DFT results

r2SCAN+rVV10 run on Sr4HgPb2 (R-3m), Sc on the Sr site (7-fold site), 1 in 16 (remark: doubtful: the moment doesn't fit the electron count, so bands are partly filled on this k-mesh) finished: total spin magnetic moment of the cell = 0.709 μB, maximum atom-resolved spin moment = 0.158 μB
DFT-LDA run on (100)-oriented Tl2HSBr surface (P2_1/m), 12.0 Å film finished: EA = 3.26 eV
DFT (PBEsol) run on Ni3Ge (I4/mmm), (100) surface, 9.0 Å film finished: specific surface energy = 2.14 J m⁻²
DFT-LDA run on PtTa2S4Se2 (C2/m), two-dimensional crystal, 2 layers finished: DOS near EF (about ±0.2 eV) = 0.171 states/eV per atom
LAK run on Ba2BiNbO6 (I4/m), Zr on the Nb site, 1 in 4 (remark: doubtful: it includes the strain energy of another functional's geometry) finished: substitution energy = 0.03 eV
hybrid DFT (HSE06) run on CdO (R3m), Bi on the Cd site (site 2 of 3), 1 in 21 finished: theoretical max. energy gap near EF = 1.238 eV, theoretical energy of the lowest unoccupied state relative to the highest occupied state = 0.000 eV; vs measured: undoped CdO (Fm-3m): optical gap = 2.3 eV
PET-MAD-S 1.6 (machine-learned potential) run on WTa2Nb4 (C2/m) finished: transverse acoustic velocity vT in polycrystalline form = 1.581 km/s, Debye temperature derived from elastic moduli = 203.7 K
DFT (r2SCAN) run on Ag6Sn5 (C2/c) finished: lattice parameter a = 12.06 Å, b lattice parameter = 7.808 Å, unit-cell parameter c = 10.62 Å
hybrid DFT (HSE06) run on TiMo3S2Te6 (P3m1), neutral Mo-on-Te antisite (site 4 of 6), 36-atom cell, from the pure elements (remark: doubtful: it includes the strain energy of another functional's geometry) finished: E_f = 4.46 eV
hybrid DFT (HSE06) run on (100)-oriented RaSr2F6 surface (I4/mmm), 6.3 Å film finished: specific surface energy = 0.49 J m⁻²
rev-vdW-DF2 run on HgTe (P3221), As substituting for Hg, 1 in 12 (remark: doubtful: it includes the strain energy of another functional's geometry) finished: substitution energy = 0.72 eV
hybrid DFT (HSE06) run on Co4NiSi5 (P4/m) finished: DOS near EF (about ±0.4 eV) = 0.273 states/eV per atom, spin polarization near the Fermi level = -47.76 %, maximum atom-resolved spin moment = 0.900 μB